Calculated properties

polar orthorhombic (Pca21) ZrO2 with In on 6.25% of the cation sites and compensating vacancies on 1.56% of the O sites, stress-free, one quasi-random Zr30In2O63 cell, single domain, axis 1 the long one and 3 along the polarization as counted from fluorite by DFT-HSE06 (remark: not checked against measurements) → piezoelectric stress coefficient e33 -1.15 C m⁻², piezoelectric stress coefficient e31 -1.77 C m⁻², piezoelectric stress coefficient e32 -1.52 C m⁻², piezoelectric stress coefficient e15 -0.22 C m⁻², piezoelectric stress coefficient e24 0.62 C m⁻²
scandium-doped HfO2 in the polar Pca2_1 phase, Sc on 12.5% of cation sites with compensating V_O on 3.12% of O sites, fully relaxed, one Hf28Sc4O62 special quasirandom structure (SQS), single-domain, x_1 along the long axis and x_3 along P, with P referenced to fluorite by DFT-HSE06 (remark: not checked against measurements) → piezoelectric stress coefficient e33 -0.87 C m⁻², piezoelectric stress coefficient e31 -1.19 C m⁻², piezoelectric stress coefficient e32 -0.99 C m⁻², piezoelectric stress coefficient e15 -0.13 C m⁻², piezoelectric stress coefficient e24 0.51 C m⁻²
wurtzite Al0.75Sc0.25N with Mg on 4.17% of the cation sites and O on 4.17% of the anion sites, stress-free, one quasi-random Al34Sc12Mg2N46O2 cell, single domain by DFT-r2SCAN (remark: not checked against measurements) → piezoelectric stress coefficient e33 2.26 C m⁻², piezoelectric stress coefficient e31 -0.73 C m⁻², piezoelectric stress coefficient e15 -0.27 C m⁻², clamped-film piezoelectric coefficient e31,f -1.93 C m⁻²
polar orthorhombic (Pca21) HfO2, stress-free, single domain, axis 1 the long one and 3 along the polarization as counted from fluorite by DFT-HSE06 (remark: not checked against measurements) → piezoelectric stress coefficient e33 -1.30 C m⁻², piezoelectric stress coefficient e31 -1.84 C m⁻², piezoelectric stress coefficient e32 -1.40 C m⁻², piezoelectric stress coefficient e15 -0.30 C m⁻², piezoelectric stress coefficient e24 0.54 C m⁻²
wurtzite GaN alloyed with Zn and Ti at 16.7% and 16.7% of the cation sites, respectively, single-domain (0001) epitaxial film, 0% biaxial strain, alloy modeled by one Ga32Zn8Ti8N48 SQS by DFT-r2SCAN (remark: not checked against measurements) → piezoelectric stress coefficient e33 0.89 C m⁻², piezoelectric stress coefficient e31 -0.38 C m⁻², piezoelectric stress coefficient e15 -0.20 C m⁻², clamped-film piezoelectric coefficient e31,f -0.69 C m⁻²
polar orthorhombic (Pca21) HfO2 with Gd on 12.5% of the cation sites, Si on 6.25% of the cation sites and compensating vacancies on 3.12% of the O sites, stress-free, one quasi-random Hf26Gd4Si2O62 cell, single domain, axis 1 the long one and 3 along the polarization as counted from fluorite by DFT (LDA) (remark: not checked against measurements; the polar phase is strongly distorted; functionals disagree widely) → piezoelectric stress coefficient e33 -1.46 C m⁻²
B-doped wurtzite AlN with B on 8.33% of cation sites, single-domain (0001) epitaxial film, -3% biaxial strain, alloy modeled by one Al44B4N48 SQS by DFT-r2SCAN (remark: not checked against measurements) → piezoelectric stress coefficient e33 0.63 C m⁻², piezoelectric stress coefficient e31 -0.71 C m⁻², piezoelectric stress coefficient e15 -0.48 C m⁻², clamped-film piezoelectric coefficient e31,f -0.87 C m⁻²
magnesium-doped HfO2 in the polar Pca2_1 phase, Mg on 3.12% of cation sites with compensating V_O on 1.56% of O sites, one Hf31MgO63 quasi-random supercell as a single-domain (001) film, equibiaxial strain of -3%, Voigt axes set with 1 on the long axis and 3 on the polarization vector counted from the fluorite structure by DFT-PBEsol (remark: not checked against measurements) → piezoelectric stress coefficient e33 -0.24 C m⁻², piezoelectric stress coefficient e31 -0.43 C m⁻², piezoelectric stress coefficient e32 -1.51 C m⁻², piezoelectric stress coefficient e15 0.06 C m⁻², piezoelectric stress coefficient e24 0.88 C m⁻²